Calculated properties

thermal ALD of ruthenium on Ru(0001) with Ru(CO)₅ as the precursor and 1,3-cyclohexadiene as the co-reactant (doses: 10 Pa for 2 s then 100 Pa for 10 s, with 5 s purges, chd: 1,3-cyclohexadiene) was studied in a mean-field microkinetic model on rev-vdW-DF2 (worse than guessing on published processes) (remark: this model missed its lab check; the model has no sink for the precursor's carbon, so any that stays limits growth; by-products leave only because the model's crowding weakens their binding; unlimited, CVD-like growth from an endless supply of gas, with solid C favoured), where its net Ru loading per cycle at T = 200 °C equals 270 atoms/nm² and its net Ru loading per cycle at T = 400 °C equals 1.5 atoms/nm².